Calculations on a free-standing (010)-cut slab of Pbca TiO2 (brookite) containing 6 layers of metal atoms (Miller indices referred to a 9.2 × 5.4 × 5.1 Å cell, 5 H2O adsorbed per 47 Å² surface cell on each side) with LDA on r²SCAN+rVV10 geometries (remark: not checked against measurements; these methods wrongly put other TiO2 phases below rutile) yield an excess energy over bulk rutile (space group P42/mnm) and isolated H2O at 0 K of -301.8 meV per cation and an excess energy of the underlying bulk polymorph over bulk rutile (P42/mnm) of -31.7 meV per cation.

Calculations on a free-standing (100) film of 6 cation layers cut from α-PbO2-type (Pbcn) GeO2 (indexed on a 4.3 × 5.3 × 4.8 Å cell, with 1 H2O taken up on each face per 25 Å² cell) with one-shot HSE06 on r²SCAN+rVV10 orbitals and geometries (remark: not checked against measurements) yield an excess energy over bulk rutile (space group P42/mnm) and isolated H2O at 0 K of 236.4 meV per cation and an excess energy of the underlying bulk polymorph over bulk rutile (P42/mnm) of 115 meV per cation.